Simulation summary

TaNbSe8 [P422] / PBE / E_f: -0.5 eV/atom